We ran PBE0 on the (100) surface of Sr2TiSnO6 [I4/m] (5.6 Å film) and found that its calculated E_gap is 5.19 eV. We ran GGA-PBE on the (10-10) face of hexagonal silver chloride [P63mc, hexagonal] (slab thickness = 10.9 Å) and found that its E_vac − E_VBM is 6.39 eV. As measured, AgCl (Fm-3m) has an ionisation energy of 7.55 eV (UPS). We ran GGA-PBEsol on the (110) surface of VCo2Sn [Fm-3m] (4.3 Å film) (remark: doubtful: it includes the strain energy of another functional's geometry) and found that its surface formation energy is 1.85 J/m^2. When the neutral boron vacancy (site 2 of 2) in orthorhombic TiNbB2 [Amm2, orthorhombic] (relative to the pure elements, supercell of 28 atoms) is calculated with GGA-PBEsol, the defect formation energy is 3.53 eV.